Computed values

| compound | symmetry | case | method | remark | result |
|---|---|---|---|---|---|
| Mg₃Sc₄O₈ | No. 166 | wavelength: 633, thickness: 10 | r²SCAN, from the optical spectrum | - | ħω_p (Drude) 2.45 eV |
| Li₃Mo₂N₄ | No. 187 | - | DFT (r2SCAN) | the magnetic order is undecided | total magnetic moment per atom 0.02 μB per atom |